DFT results

| crystal | case | theory | remark | Voronoi spin population of the atom [electrons] |
|---|---|---|---|---|
| ferroelectric orthorhombic HfO2 | complex of Hf-site Mg and Hf-site Sc, charge 0, spin 1/2, about C1 symmetry, nucleus: Hf with 7 O at 2.07 to 2.23 Å, 2.12 Å from the atom with the most spin | r2SCAN on HSE06 geometries | a lower, rearranged state exists; the electron may be partly the host's own | -0.013 |